Crystal; Case; Functional; Remark; log10 of the reactive sticking probability at 300 °C, assuming no blocking by the layer
reaction H2O* → OH* + H* on Si-terminated CoSi2(111) precovered with 5.4 SiCl per nm²; slab area 1.12 × 10⁻¹⁴ cm² per cell; harmonic transition-state theory on rev-vdW-DF2; "this method missed its lab check on clean surfaces' barriers; any barrier to entering the layer is left out"; -1.4